DFT results

## sulphotsumoite (Bi3Te2S)
r2SCAN+SOC results
remark: The undoped crystal's own electrons and holes change the coefficient by 10 μV/K or more up to 10¹⁹ per cm³ at 300 K, up to 10²⁰ at 600 K and up to 10²⁰ at 900 K, and the second set's often at heavier doping and lower temperature too. Those values hang on the gap, and on giving electrons and holes the same relaxation time. r2SCAN usually makes a gap too narrow. HSE06 gives these bands a gap of 0.04 eV
intrinsic Seebeck coefficient at 900 K with DOS scattering: 35 μV K⁻¹

## B-Ta2O5, palladium substituting for tantalum
r2SCAN with HSE06 band edges results
(-2/-3) triple acceptor level above the valence band: 3.10 eV
(-2/-3) triple acceptor level below the conduction band: 1.60 eV
(-3/-4) transition level above the valence band: 4.51 eV
(-3/-4) transition level below the conduction band: 0.19 eV

## MgHg2S3 [Imm2, orthorhombic], native mercury interstitial, growth conditions giving the lowest defect formation energy
r2SCAN+rVV10 with HSE06 band edges results
remark: further charges may be stable
formation energy at the VBM for charge state +2: -0.93 eV
formation energy at the VBM for charge state +1: 0.57 eV
formation energy at the VBM for charge state 0: 2.10 eV

## γ-Mg2SiO4
r2SCAN with HSE06 band edges results
remark: only lower bounds
n-type doping limit below the CBM: 1.25 eV

## BaSeO4 [P2_1/c, monoclinic], calculated at 300 K
r²SCAN results
frequency ω at which the normalized cumulative κ_L of 100 nm grains reaches 50%: 52 cm^-1

## BaCa2Si3O9 [P-1, triclinic], calcium-site vacancy, 2i site at (0.27, 0.22, 0.49)
HSE results
(-1/-2) double acceptor level above the valence band: 1.41 eV
(-1/-2) double acceptor level below the conduction band: 5.10 eV

## Cr3O8 [Pnnm, orthorhombic]
r2SCAN+SOC results
magnetocrystalline anisotropy energy per unit volume: 0.10 MJ/m³
magnetic anisotropy energy (MAE): 0.098 meV per magnetic atom

## Cd(0001) on Sr-ended SrVO3(001) (cubic perovskite structure)
r2SCAN+rVV10 results
interfacial spacing d: 3.13 Å

## Ba2LaPdO6 [Fm-3m, cubic]
HSE results
size of the largest magnetic moment inside any palladium atomic sphere: 0.45 μB

## LiCrH4 [I41/amd]
r2SCAN+SOC results
orbital magnetic moment of chromium with spins along c: -0.008 μB
orbital moment of Cr for a-axis magnetisation: -0.011 μB

## Ba4Sn3O10 [I4/mmm], Sn vacancy, site 2a at 0 0 0
r2SCAN with HSE06 band edges results
number of unpaired electrons per defect of charge +2: 2

## Ba4AsSe2 [Cmcm, orthorhombic]
r2SCAN+rVV10 results
n(Se 4p) per atom summed over filled states: 5.4
VBM-referenced center of mass of the occupied Se 4p partial DOS: -3.44 eV

## Zr5AuIn4 [P4/mmm, tetragonal]
r²SCAN results
electric field gradient V_zz at Au: -18.4 ×10²¹ V/m²
gold electric field gradient (EFG) asymmetry parameter: 0.00
magnitude of C_Q(Au): 244 MHz
frequency of the uppermost Au NQR line: 122 MHz

## SrCa3Cu [Pm-3m, cubic]
r²SCAN results
calcium electric field gradient (EFG) asymmetry parameter: 0.00

## FeRh2Pt [P4/mmm, tetragonal]
r2SCAN+SOC results
magnetocrystalline anisotropy energy per unit volume: 0.59 MJ/m³
magnetic anisotropy energy (MAE): 0.21 meV per magnetic atom
anisotropy field B_a: 1.7 T
magnetic hardness parameter √(K/(μ₀M_s²)): 0.96
upper limit of the energy product: 160 kJ/m³

## SrCaAl [C2/m]
r²SCAN results
ρλ along the worst axis: 72.3 ×10⁻¹⁶ Ω m²